According to HSE06, with r²SCAN's spin-orbit correction, SrHBr (P4/nmm) has a computed photodiode Eg of 4.76 eV. According to HSE06, with r²SCAN's spin-orbit correction, HgCd2Te2Se (Cmc21) has a computed photodiode Eg of 0.82 eV. At the HSE06, without spin-orbit coupling level, MgZnS2 (Pna21) (wavelength: 580, thickness: 600, diameter: 10, bias: 0.5, gap: HSE06, bands: semilocal) shows a computed photodiode Eg of 4.08 eV. According to HSE06, with r²SCAN's spin-orbit correction, ilmenite-type ZnGeO3 (R-3) has a computed photodiode Eg of 4.42 eV. At the HSE06, with r²SCAN's spin-orbit correction level, Ag3SbS4 (Pmn21) shows a computed photodiode Eg of 1.18 eV. At the HSE06, with r²SCAN's spin-orbit correction level, ZrSiO4 (I41/amd) shows a computed photodiode Eg of 6.45 eV. At the HSE06, without spin-orbit coupling level, β-NaFeO2-type MgSiN2 (wavelength: 248, thickness: 2000, diameter: 80, bias: 5, gap: HSE06, bands: semilocal, hole mobility: 5) (remark: with an input set by hand) shows a computed photodiode Eg of 5.53 eV. At the HSE06, with r²SCAN's spin-orbit correction level, InAsSe (Pm) (wavelength: 850, thickness: 600, diameter: 5, bias: 1.2, gap: HSE06, bands: hse06) shows a computed photodiode Eg of 1.46 eV.